First-principles data

LaRh2CoGa4 [R-3m], v_Rh^{×}, vs. pure elements, 32 atoms/cell
functional: r2SCAN+SOC
remark: doubtful: it includes the strain energy of another functional's geometry
ΔEf: 1.78 eV

TaWMo2Se8 [Cm], neutral Mo-on-Se antisite (site 8 of 8), 24-atom cell, from the pure elements
functional: rVV10
ΔEf: 3.64 eV

Tl2SeCl2Br4 [I4/m], v_Se^{×}, vs. pure elements, 36 atoms/cell
functional: DFT (PBEsol)
remark: doubtful: the cell's symmetry or starting geometry may have kept it from a lower structure
ΔEf: 3.19 eV

Hf3GaN [Cmcm], v_N^{×}, vs. pure elements, 30 atoms/cell
functional: r2SCAN meta-GGA
remark: doubtful
ΔEf: 4.64 eV

Sc5Sb4Se [Immm], neutral Se-on-Sb antisite (site 2 of 2), 30-atom cell, from the pure elements
functional: DFT (PBEsol)
ΔEf: -1.35 eV

La2Pt5Zn5 [Pmmm], v_Pt^{×} (next to 4 Pt and 4 Zn), vs. pure elements, 24 atoms/cell
functional: PET-OMAD-S (machine-learned potential)
ΔEf: 1.54 eV

BaAu3Ga2 [P6/mmm], v_Ga^{×}, vs. pure elements, 36 atoms/cell
functional: PET-MAD-S 1.6 (machine-learned potential)
ΔEf: 0.88 eV

ZnIn2SSe3 [P1], Se_S^{×}, vs. pure elements, 35 atoms/cell
functional: PET-OMat-S (machine-learned potential)
ΔEf: 0.07 eV

SrPd2Bi2 [P-1], Sr_Bi^{×} (4-fold site), vs. pure elements, 30 atoms/cell
functional: DFT (PBEsol)
ΔEf: -0.15 eV

ordered Sc3SiTe1.5Se0.5 [P-1], Te_Sc^{×} (next to 1 Se, 2 Si and 3 Te), vs. pure elements, 36 atoms/cell
functional: rev-vdW-DF2
remark: doubtful: it includes the strain energy of another functional's geometry
ΔEf: 2.87 eV

Rb2PdP2 [Cmcm], P_Pd^{×}, vs. pure elements, 30 atoms/cell
functional: SCAN+rVV10
remark: doubtful: it includes the strain energy of another functional's geometry
ΔEf: 2.10 eV

ordered Hf0.5Zr0.5Ge [R-3m], v_Ge^{×}, vs. pure elements, 52 atoms/cell
functional: SCAN+rVV10
remark: doubtful: it includes the strain energy of another functional's geometry
ΔEf: 2.78 eV